DFT results

C$_{2}$NRuW$_{2}$ (space group Amm2) was studied in vdW-DF-cx (remark: doubtful: it includes the strain energy of another functional's geometry), where its formation energy equals -0.09 eV/atom.